First-principles data

crystal	space group	case	theory	remark	surface energy σ [J/m2]
Sn2SSe	R-3m	(11-20) surface, 8.3 Å film	DFT (PBE)	doubtful: it includes the strain energy of another functional's geometry	0.13
hexagonal intermetallic Co3Ir (0001)	P6_3/mmc, no. 194	t_film = 8.2 Å	CHGNet 0.3.0 (machine-learned potential)	-	1.39
SrCu2Sb2	P4/nmm	(110) surface, 6.8 Å film	optB86b-vdW	doubtful: it includes the strain energy of another functional's geometry	0.78
chalcopyrite MgSiN2 (110)	-	t_film = 4.9 Å	DFT (PBEsol)	-	2.20